Q: What does PBEsol ΔSCF on r2SCAN+rVV10 geometries give for a Si atom (in Cl5Si2; bonded to 3 Cl and Si) of reacted Si2Cl6 (split into Cl5Si2 (on Si) and Cl (on Si)) on bare Si(100) in the p(2×2) buckled-dimer reconstruction (coverage 0.85 per nm²) (remark: its lab check passed, but had no case like this; other products may be lower)?
A: The Si 2p3/2 core-level binding energy (CLBE, from the surface's pre-adsorption vacuum level, aligned to one measured peak) is 107.66 eV and the E$_{B}$(Si 2p3/2) − E$_{B}$(substrate Si 2p3/2) is 3.32 eV.

Task: estimate the r2SCAN ΔSCF on r2SCAN+rVV10 geometries result for a Si atom (in a molecule with no bond to the surface; bonded to 2 H and 2 N) of intact adsorbed SiH2(NEt2)2 on OH-terminated α-cristobalite SiO$_{2}$(101) bearing 4.9 single Si–OH groups per square nanometer (coverage 0.61 per nm²) (remark: its lab check passed, but had no case like this).
Answer: Si 2p3/2 core-level binding energy (CLBE, from the surface's pre-adsorption vacuum level, aligned to one measured peak) 106.59 eV, E$_{B}$(Si 2p3/2) − E$_{B}$(substrate Si 2p3/2) -2.06 eV, initial-state component of the Si 2p3/2 binding energy shift with respect to the substrate line -1.50 eV and Si 2p3/2 core-level shift from the substrate line (final-state part only) -0.56 eV

Q: What does r2SCAN ΔSCF on r2SCAN+rVV10 geometries give for a surface Si atom (bonded to 4 Ni and Si, and to Zn of the adsorbate; 0.2 Å above the adsorbate-free surface's top heavy atom; one of 2 alike) beside reacted ZnEt2 (split into C2H5Zn (on Ni and Si) and C2H5 (on Si)) on NiSi(010) (clean surface, Pnma indexing, b = shortest axis) (coverage 0.44 per nm²) (remark: its lab check passed, but had no case like this; the thin slab distorts; the surface is metastable, as it has a lower form; other products may be lower)?
A: The binding energy of the Si 2p3/2 photoemission line (zero at the Fermi level, calibrated using one measured line) is 98.84 eV, the E$_{B}$(Si 2p3/2) − E$_{B}$(substrate Si 2p3/2) is -0.73 eV, the initial-state component of the Si 2p3/2 binding energy shift with respect to the substrate line is -0.54 eV and the Si 2p3/2 core-level shift from the substrate line (final-state part only) is -0.19 eV.